Calculated properties

[RPBE//rev-vdW-DF2] reaction Rh(MeCp)(chd)* → Rh(cyclo[CH2CHCHCHCHCH])(MeCp)* + H* on Rh(111) precovered with 1.3 (MeCp) per nm², 1.57 nm² cell, chd: 1,3-cyclohexadiene (remark: the reactant is unbound in this method, so this means little): energy barrier for the surface reaction from the adsorbed initial state = 0.73 eV
[optB88-vdW//rev-vdW-DF2] bond-breaking step IrF6* → IrF5* + F* on silicon-precovered iridium (211), 3.7 Si nm⁻², 1.09 nm² cell (remark: the same calculation in rev-vdW-DF2 missed its lab check on clean surfaces' barriers; it may split as it lands; further bonds break past the saddle): energy barrier for the surface reaction from the adsorbed initial state = 0.00 eV
[r2SCAN+rVV10//rev-vdW-DF2] bond-breaking step MoOCl3* → MoOCl2* + Cl* on silicon-precovered molybdenum (110), 10.7 Si nm⁻², 1.12 nm² cell (remark: the same calculation in rev-vdW-DF2 missed its lab check on clean surfaces' barriers; the surface itself rearranges): energy barrier for the surface reaction from the adsorbed initial state = 0.34 eV